First-principles data

Crystal	Space group	Case	measured	Theory	Remark	Calculated band gap [eV]
monoclinic Sn2CdI6	C2/m, No. 12	two-dimensional crystal, 1 layer	-	r²SCAN+D3(BJ)	-	2.23
tetragonal ScY4La4	I4/mmm, No. 139	(001) surface, 10.1 Å film	-	GGA-PBEsol	-	0.00
tetragonal GaZr2	I4/mcm, No. 140	-	band gap 0 eV (C16, a metal, no gap)	GGA-PBEsol	-	0.00
Mg3Zn2In	-	(110) film, about 9 Å thick (on the ordered crystal's own axes), with Ca for the outermost Mg	-	r2SCAN meta-GGA	-	0.00
tetragonal Al2Rh2Ca	P4/mbm, No. 127	(100) surface, 11.1 Å film	-	HSE06 hybrid DFT	-	0.00
monoclinic Pb3MgS3Se	Cm, No. 8	(010) surface, 6.1 Å film	-	HSE06 hybrid DFT	-	1.17
triclinic SnAl2IBr5	P1, No. 1	-	-	HSE06+D3	-	3.14
orthorhombic WLa2N4	Fddd, No. 70	(001) surface, 16.4 Å film	-	r²SCAN+SOC	-	1.56
cubic Hf3Si	Pm-3m, No. 221	(111) surface, 4.9 Å film	-	HSE06 hybrid DFT	-	0.00
GaCoGe	-	(110)-cut slab, about 10 Å thick (on the ordered crystal's own axes), with Ni for the outermost Co	-	PBEsol+DMFT	-	0.00
Ta2Cr	I4/mmm	(001) surface, 4.8 Å film	-	HSE06 hybrid DFT	-	0.00
orthorhombic Ba2Si3	Cmcm, No. 63	-	-	HSE06 hybrid DFT	-	0.00
monoclinic Mo4V	C2/m, No. 12	(010) surface, 8.7 Å film	-	r2SCAN meta-GGA	-	0.00
orthorhombic Ca2PN3	Cmce, No. 64	-	-	HSE06 hybrid DFT	-	3.89
orthorhombic ZnSiAsP	I2_12_12_1, No. 24	-	-	DSH	-	1.83
monoclinic SnFe5	C2/m, No. 12	-	-	HSE06 hybrid DFT	-	0.00
orthorhombic ordered HfCuSn0.5Si0.5As0.5P0.5	I2_12_12_1, No. 24	-	-	GGA-PBEsol	-	0.00
BaCaTe4	P4/nbm	-	-	HSE06 hybrid DFT	-	0.88
rhombohedral Cu2Ru3TaTi4	R3m, No. 160	(11-20) surface, 8.7 Å film	-	GGA-PBEsol	-	0.00
tetragonal BiPd5Se2	I4/mmm, No. 139	two-dimensional crystal, 1 layer	-	r²SCAN-L	-	0.00
triclinic GaRbF3	P-1, No. 2	-	-	PBEsol+D3	-	4.89
rhombohedral WRbBr6	R-3m, No. 166	-	-	HSEsol	doubtful: a missing or small moment may come from starting with too little spin, or none	0.00
trigonal NiPt2Ti3Ge3	P3m1, No. 156	(11-20) surface, 8.2 Å film	-	N12-SX	-	0.33
ScTe	P4/nmm	(110) surface, 5.6 Å film	-	HSE06 hybrid DFT	-	0.00